Simulation summary

At the r²SCAN level, Ga substituting for In (site 1 of 2) in InSb (Cmcm) (8.33% Ga) (remark: doubtful: differences from other cells or methods may come from unequal k-meshes, smearings or other settings) shows a lattice parameter along the a axis of 6.074 Å, a cell length b of 6.103 Å, a cell length c of 18.43 Å, an average distance from the dopant site to its 8 nearest neighbors of 3.265 Å and a relative variation of the volume per atom of -0.909 %.
At the r²SCAN level, the point defect Te_Se (site 1 of 7) in a sheet of Ga6In2Se7S (1 in 14) shows a lattice parameter along the a axis of 3.831 Å, a cell length b of 13.30 Å, an out-of-plane distance between the outermost atoms of 5.321 Å, an average distance from the dopant site to its 3 nearest neighbors of 2.641 Å and a change in the in-plane area per atom of 1.018 %.
According to r²SCAN, LaAcRb2Se4 (No. 10) has a lattice parameter along the a axis of 7.858 Å, a cell length b of 4.536 Å and a cell length c of 8.385 Å.
At the r²SCAN level, the point defect Re_Ga in gallium(III) nitride (GaN) (2.78% Re) shows a lattice parameter along the a axis of 3.192 Å, a cell length c of 5.187 Å, an average distance from the dopant site to its 4 nearest neighbors of 2.024 Å and a relative variation of the volume per atom of 0.647 %.
According to r²SCAN, the point defect La_Ba in CuPtBa (No. 187) (1 in 8) has a lattice parameter along the a axis of 4.363 Å, a cell length c of 4.415 Å, an average distance from the dopant site to its 12 nearest neighbors of 3.279 Å and a relative variation of the volume per atom of -1.648 %.
At the PBEsol level, Cs5HF4 (No. 87) shows a lattice parameter along the a axis of 9.487 Å and a cell length c of 6.001 Å.
At the HSE06 level, the point defect Mg_Sr (8-fold site) in tristrontium tungstate (Sr3WO6) (No. 14) (8.33% Mg) shows a lattice parameter along the a axis of 5.781 Å, a cell length b of 5.979 Å, a cell length c of 10.15 Å, an average distance from the dopant site to its 8 nearest neighbors of 2.686 Å and a relative variation of the volume per atom of -2.090 %.
According to r²SCAN, the point defect Ni_Pd in PtPdCaGe2 (No. 119) (1 in 5) has a lattice parameter along the a axis of 4.288 Å, a cell length c of 10.10 Å, an average distance from the dopant site to its 4 nearest neighbors of 2.356 Å and a relative variation of the volume per atom of -1.192 %.
According to r2SCAN+D3(BJ), FeNbSe2 (No. 14) has a lattice parameter along the a axis of 7.528 Å, a cell length b of 6.127 Å, a cell length c of 7.920 Å, a calculated density of 6.333 g/cm^3, a mean NN distance of 2.466 Å and a cell angle beta (conventional cell) of 118.3 °.
According to r2SCAN+D3(BJ), Ga2In2S3Se (No. 8) has a lattice parameter along the a axis of 16.26 Å, a cell length b of 3.758 Å, a cell length c of 6.525 Å, a calculated density of 4.574 g/cm^3, a mean NN distance of 2.387 Å and a cell angle beta (conventional cell) of 97.56 °.
At the r²SCAN level, silver(I) phosphate (Ag3PO4) (No. 161) shows a lattice parameter along the a axis of 8.511 Å and a cell length c of 10.46 Å.
At the r²SCAN level, In2PtZr (No. 123) shows a lattice parameter along the a axis of 3.275 Å, a cell length c of 7.388 Å, a calculated density of 10.81 g/cm^3, a mean NN distance of 2.898 Å and an average nearest-neighbor distance around Pt (CN = 8) of 2.829 Å.